First-principles data

r2SCAN+rVV10 gives tetragonal CaLaAlO4 [I4mm] a cell volume per atom of 12.0 Å³ per atom.
G0W0 from r2SCAN gives BaHf(BO3)2 [R-3c] an offset of the lowest direct bandgap above the fundamental bandgap in one-shot GW before excitonic corrections of 0.00 eV.
HSE predicts that CsNdZnTe3 [Cmcm] (remark: 4f levels left out) has a calculated direct band gap of 2.10 eV and a bandgap calculated with spin–orbit coupling (SOC) of 1.87 eV.
band alignment in G0W0 (on r2SCAN's bands) gives the (101) surface of Ca2ZnSi2O7 [P-421m] a quasiparticle ionisation energy (IE) from G_0W_0 of 8.51 eV and a G0W0 electron affinity of the most stable surface of 1.26 eV.
r2SCAN+rVV10 gives cubic Hf2MoIn [Fm-3m] a modulus of rigidity of 45 GPa and an elastic modulus (E) of 123 GPa.
r²SCAN gives tetragonal Hf4TaN4 [I4/m] a cell volume per atom of 12.5 Å³ per atom.
r²SCAN gives the (123) surface plane of orthorhombic Y3Ni2Ga9 [Immm] a r2SCAN E_ads(H2, molecular) of -0.24 eV.
r²SCAN predicts that the (11-1) surface plane of monoclinic Ni2V4O9 [Cc] has a surface energy per unit area of 1.32 J/m2.
r2SCAN+rVV10 predicts that chalcopyrite CuAlTe2 has a mass per unit volume of 5.31 g cm⁻³, an energy relative to competing phases of -32 meV atom⁻¹ and a cohesive energy of the solid of 3.62 eV per atom. When CuAlTe2 (I-42d) is measured, the density is 5.5 g/cm³ (chalcopyrite).
r2SCAN+rVV10 gives Au [Fm-3m] a modulus of rigidity of 21 GPa and an elastic modulus (E) of 61 GPa. In the lab, it shows a shear modulus of 27.6 GPa (polycrystal, wire, torsional vibration) and a Young's modulus of 77 GPa (293 K).
r²SCAN gives monoclinic Ni3PdGe4 [P2_1/m] a net spin moment of 0.00 Bohr magnetons per atom.
G0W0 from r2SCAN predicts that rhombohedral ZnSiF6 [R-3] has a calculated G₀W₀ quasiparticle band gap of 11.36 eV.
r²SCAN gives trigonal ordered CdSe0.8S0.2 [P3m1] a cell volume per atom of 28.1 Å³ per atom.
r²SCAN predicts that orthorhombic CoOs [Pmma] has a mean E_vac for a set of vacancies of 2.15 eV.
HSE gives orthorhombic ordered Sr0.5Ca0.5O [Pnma] a calculated band-gap energy of 4.58 eV.
r2SCAN+U gives RbCrF4 [P4/mbm] a mass per unit volume of 3.96 g cm⁻³ and an energy relative to competing phases of 1 meV atom⁻¹.